DFT results

1. AlBN2 (P3m1), (11-20) surface, 7.2 Å thick film: GGA-PBE surface formation energy 0.9 J/m2
2. WAlN2 (P3m1): PET-OMat-S (machine-learned potential) arithmetic mean of the Voigt and Reuss shear moduli 87.92 GPa, polycrystalline Young's modulus (Hill) 234.5 GPa, elastic stiffness c11 333.6 GPa, elastic stiffness c12 184.9 GPa, elastic stiffness c13 149.6 GPa, elastic stiffness c33 495.6 GPa